{"formula": "hydroxylated anatase TiO2(001) surface (4.7 terminal OH/nm²)", "case": "surface Ti atom (bonded to 5 O, and to F of the adsorbate; 1.6 Å below the adsorbate-free surface's top heavy atom; one of 3 alike) beside intact adsorbed HfF4, surface coverage 0.78 nm⁻²", "xc": "r2SCAN on r2SCAN+rVV10 geometries", "remark": "the real surface's full reconstruction is left out", "Bader charge of Ti (ground state) [e]": 2.34, "Bader charge of Ti (with the core hole, counting its charge) [e]": 2.13, "range of the initial-state Ti 2p3/2 shifts over the like atoms (highest less lowest) [eV]": 0.25}
{"formula": "amorphous Ta2O5 capacitor with TiN(001) electrodes and 5.2 excess O atoms per nm²", "case": "Ti atom (bonded to 5 N at 1.99 to 2.16 Å; 2.2 Å from the defect's centre; in the electrode's outer plane) at C on O's site (in the electrode's outer plane) in a stack", "xc": "r2SCAN", "remark": "one small model of the interface; includes a wider rearrangement of the stack; atoms move off their sites", "Bader charge of Ti (ground state) [e]": 1.94}
{"formula": "NbSi2", "sg": "P6222", "case": "Ti at an interstitial site (Ti_i)", "xc": "r2SCAN", "Bader charge of Ti [e]": 0.96, "magnetic moment of Ti [μB]": 0, "relaxation volume [Å³]": 20.2, "shortest Ti-Si distance [Å]": 2.33, "shortest Ti-Nb distance [Å]": 2.55}